Crystal & Space group & Theory & Calculated energy band gap [eV] \\
\hline
Na$_{6}$HgBr$_{6}$Cl$_{2}$ & Fm$\bar{3}$m & HSE06 & 3.09 \\